first transition state in the aqueous oxidation of the Ge-Si bond of Ge(OH)3-SiH3 (a cluster model of SiGe) by H2O2 with HF, 3 further explicit waters, etchant at 1 mol/L, its parts already together, multistep oxidation; at this point: Si-F forms and 2 H transfers by B3LYP-D4/C-PCM → internuclear distance of the scissile Ge–Si bond to the leaving group 2.393 Å, magnitude of the imaginary vibrational frequency 259 cm⁻¹